transition-state theory on r²SCAN+rVV10 (no better than guessing on published processes) predicts that the initial uptake of tricarbonyl(1,3-cyclohexadiene)ruthenium after the inhibitor butanal (100 Pa; a full layer wherever it stays) on adsorbate-free Ru(0001) against model SiOCH (methylated a-SiO$_2$, 2.8 Si-bound CH$_3$ and 1.4 OH per square nanometre) (P$_{prec}$ = 10 Pa) (remark: this method missed its lab check on sticking probabilities; first steps on ideal surfaces, not a film's selectivity; one patch of a glass that a learned potential made; the limits are for a further step that takes 1 s or no time; the slab may have a lower form; this approach missed its lab check on selectivity; uptake on Ru(0001) may be too high) has a lower limit of log10 of the uptake rate on Ru(0001) over that on SiOCH (150 °C) of 0.7, a lower limit of log10 of the uptake rate on Ru(0001) over that on SiOCH (250 °C) of 0.3, a lower limit of log10 of the uptake rate on Ru(0001) over that on SiOCH (350 °C) of 0.1, a upper limit of log10 of the uptake rate on Ru(0001) over that on SiOCH (150 °C) of 1.8, a upper limit of log10 of the uptake rate on Ru(0001) over that on SiOCH (250 °C) of 2.4 and a upper limit of log10 of the uptake rate on Ru(0001) over that on SiOCH (350 °C) of 1.6.